With PBEsol, we obtain for orthorhombic ZnFe2LiAs2 in Pmma ((001)-plane biaxial strain: +1%) a d_max from As to its first coordination shell of 2.804 Å and a strain perpendicular to the (001) plane of -0.736 %.